Computed values

Task: estimate the AM05 result for La2Zn2In (#127).
Answer: computed VBM–CBM gap 0.0 eV

Q: What does PBEsol give for a free-standing 2D crystal of ordered SnS0.25Se1.75 (#8) (1L) (remark: doubtful)?
A: The E_vac − E_CBM is 5.2 eV.

Q: What does PBEsol give for a (11-20)-oriented film of NiCuAl3 (~8 Å thick)?
A: The N(E) within ~0.2 eV of E_F is 0.488 states/eV per atom.

Task: estimate the HISS result for the (001) surface of NaScGe2O6 (C2/c) (5.3 Å film).
Answer: computed VBM–CBM gap 4.8 eV